{"formula": "amorphous In-Zn oxide (In:Zn = 1:2)", "case": "In atom (bonded to 6 O; 2.61 Å from the defect) at interstitial H (charge -1; as a hydroxyl; nearest metals In at 2.4 Å, Zn at 2.5 Å, Zn at 2.5 Å, In at 2.6 Å and Zn at 3.4 Å)", "xc": "LAK on r2SCAN geometries", "remark": "such values missed their lab check, which had only other elements; a learned potential made the glass; it may ionize in a larger cell; metals trap two of the electrons, and in HSE06 such forms are almost never as stable as charge +1", "indium-115 quadrupolar coupling C_Q [MHz]": 93}
{"formula": "amorphous In-Ga-Zn oxide (In:Ga:Zn = 1:3:2)", "case": "In atom (bonded to 6 O; 2.62 Å from the defect) at interstitial H (charge +1; as a hydroxyl; nearest metals Zn at 2.5 Å, Zn at 2.5 Å, In at 2.6 Å, In at 2.7 Å and In at 2.8 Å)", "xc": "r2SCAN", "remark": "such values missed their lab check, which had only other elements; a learned potential made the glass; the sign means little, as η is near 1", "indium-115 quadrupolar coupling C_Q [MHz]": 141, "EFG asymmetry parameter η": 0.99}
{"formula": "amorphous indium-zinc oxide (5:1 In:Zn)", "case": "In atom (bonded to 6 O; to 5 O without the defect; 3.95 Å from the defect) at an O vacancy with one H 4.1 Å away (charge +1; as H on metal; the missing O was bonded to 4 In; the metals nearest to the vacant site are In at 2.2 Å, In at 2.3 Å, In at 2.5 Å, In at 2.7 Å and Zn at 2.9 Å)", "xc": "HSE06 on r2SCAN geometries", "remark": "such values missed their lab check, which had only other elements; a learned potential made the glass", "indium-115 quadrupolar coupling C_Q [MHz]": 264}
{"formula": "amorphous In-Ga oxide (In:Ga = 2:1)", "case": "In atom (bonded to 4 O; 2.97 Å from the defect) at an O vacancy (charge +2; the missing O was bonded to 4 In; nearest metals In at 2.3 Å, In at 2.4 Å, In at 2.5 Å, In at 2.8 Å and In at 3.0 Å)", "xc": "LAK on r2SCAN geometries", "remark": "such values missed their lab check, which had only other elements; a learned potential made the glass", "indium-115 quadrupolar coupling C_Q [MHz]": 242}
{"formula": "amorphous In2O3", "case": "In atom (bonded to 5 O at 2.04 to 2.23 Å), no defects, quench #5", "xc": "LAK on r2SCAN geometries", "remark": "such values missed their lab check, which had only other elements; a learned potential made the glass", "indium-115 quadrupolar coupling C_Q [MHz]": 229}
{"formula": "amorphous InGaZnO_x (In/Ga/Zn molar ratio 1/4/1)", "case": "In atom (with a share of the trapped electrons; neighbours O at 2.14, 2.23, 2.42 and 2.47 Å; nearest metal Zn at 2.71 Å; 4.24 Å from the defect) at interstitial H (charge -1; as a hydroxyl; nearest metals Ga at 2.4 Å, Zn at 2.5 Å, Ga at 2.8 Å, In at 2.8 Å and Zn at 3.0 Å)", "xc": "HSE06 on r2SCAN geometries", "remark": "such values missed their lab check, which had only other elements; a learned potential made the glass; metals trap two of the electrons, and in HSE06 such forms are almost never as stable as charge +1", "indium-115 quadrupolar coupling C_Q [MHz]": -374, "EFG asymmetry parameter η": 0.36}
{"formula": "amorphous InGaZnO_x (In/Ga/Zn molar ratio 10/1/1)", "case": "In atom (bonded to 6 O; 3.64 Å from the defect) at interstitial H (charge +1; as a hydroxyl; nearest metals Zn at 2.5 Å, In at 2.8 Å, In at 2.9 Å, In at 2.9 Å and In at 3.0 Å)", "xc": "LAK on r2SCAN geometries", "remark": "such values missed their lab check, which had only other elements; a learned potential made the glass", "indium-115 quadrupolar coupling C_Q [MHz]": -109}
{"formula": "amorphous InGaZnO_x (In/Ga/Zn molar ratio 3/2/1)", "case": "In atom (bonded to 5 O; to 6 O without the defect; 2.69 Å from the defect) at an O vacancy holding two H (charge +2; as one H on metal and a hydroxyl; the missing O was bonded to 2 In, 1 Ga and 1 Zn; nearest metals Zn at 1.8 Å, Ga at 1.9 Å, In at 2.8 Å, In at 2.8 Å and In at 3.2 Å)", "xc": "HSE06 on r2SCAN geometries", "remark": "such values missed their lab check, which had only other elements; a learned potential made the glass; the sign means little, as η is near 1", "indium-115 quadrupolar coupling C_Q [MHz]": -159}
{"formula": "amorphous In-Zn oxide (In:Zn = 2:1)", "case": "In atom (bonded to 5 O and 1 H; to 6 O without the defect; 1.99 Å from the defect) at an O vacancy holding two H (charge 0; as two H on metals; the missing O was bonded to 4 In; nearest metals In at 1.9 Å, In at 2.1 Å, In at 2.4 Å, In at 2.6 Å and In at 3.4 Å)", "xc": "r2SCAN", "remark": "such values missed their lab check, which had only other elements; a learned potential made the glass; the sign means little, as η is near 1", "indium-115 quadrupolar coupling C_Q [MHz]": -165, "EFG asymmetry parameter η": 0.96}
{"formula": "amorphous indium-gallium oxide (3:1 In:Ga)", "case": "In atom (bonded to 6 O; 3.77 Å from the defect) at an O vacancy holding one H (charge +1; as H on metal; the missing O was bonded to 3 In and 1 Ga; nearest metals In at 2.0 Å, In at 2.4 Å, Ga at 2.5 Å, In at 2.6 Å and In at 2.8 Å)", "xc": "HSE06 on r2SCAN geometries", "remark": "such values missed their lab check, which had only other elements; a learned potential made the glass; includes a lasting rearrangement of the glass; the sign means little, as η is near 1", "indium-115 quadrupolar coupling C_Q [MHz]": -172}
{"formula": "amorphous InGaZnO_x (In/Ga/Zn molar ratio 5/1/6)", "case": "In atom (bonded to 5 O at 2.06 to 2.23 Å), no defects, quench #7", "xc": "LAK on r2SCAN geometries", "remark": "such values missed their lab check, which had only other elements; a learned potential made the glass", "indium-115 quadrupolar coupling C_Q [MHz]": -143}
{"formula": "amorphous InGaZnO_x (In/Ga/Zn molar ratio 5/1/3)", "case": "In atom (bonded to 6 O; 3.52 Å from the defect) at an O vacancy holding one H (charge -1; as H on metal; the missing O was bonded to 2 In and 2 Zn; nearest metals In at 1.6 Å, In at 2.0 Å, Zn at 2.1 Å, Zn at 3.2 Å and Zn at 3.5 Å)", "xc": "r2SCAN", "remark": "such values missed their lab check, which had only other elements; a learned potential made the glass; metals trap two of the electrons, and in HSE06 such forms are almost never as stable as charge +1", "indium-115 quadrupolar coupling C_Q [MHz]": -201, "EFG asymmetry parameter η": 0.33}